WC run on Al2GaCo3 (I4/mmm, #139), I4/mmm atomic arrangement with 67% mixed pairs (remark: doubtful: it includes the strain energy of another functional's geometry) finished: energy relative to the P4/mmm order = 2.393 meV/atom
DFT (LDA) run on GaInAs2 (Fd-3m, #227) (remark: doubtful: it includes the strain energy of another functional's geometry) finished: energy relative to the P4/mmm order = -28.35 meV/atom